Calculated properties

Er-doped tetragonal (P42/nmc) Hf0.5Zr0.5O2 with Er on 6.25% of cation sites and compensating vacancies on 1.56% of O sites, epitaxially strained to the (001) plane of the polar phase at -2% biaxial strain, in its own lowest-energy orientation, single Hf15Zr15Er2O63 SQS / r2SCAN+rVV10 / mean Z* of Er: 3.98 e / mean Z* of Hf: 5.29 e / mean Z* of Zr: 5.42 e / mean Z* of O: -2.68 e